[r2SCAN+rVV10//rev-vdW-DF2] the reaction Rh(C2H4)2(Cp)* → Rh(cyclo[CCHCHCHCH])(C2H4)2* + H* on Rh(211) precovered with 1.7 (Cp) per nm², 1.78 nm² cell (remark: the same calculation in rev-vdW-DF2 missed its lab check on clean surfaces' barriers; the layer rearranges into a higher form than its reference, and a lower one may exist; the search may have missed a lower arrangement of the layer; the slab's lower magnetic state isn't used): ETS − E(gas-phase reactant) = -2.50 eV
[r2SCAN+rVV10//rev-vdW-DF2] reaction Mo(PhEt)2* → Mo(PhEt)* + PhEt* on Mo(110) precovered with 1.1 PhEt per nm², 1.75 nm² cell, PhEt: ethylbenzene (remark: the same calculation in rev-vdW-DF2 missed its lab check on clean surfaces' barriers; any barrier to entering the layer is left out; only an estimate, as no saddle converged): ETS − E(gas-phase reactant) = -1.13 eV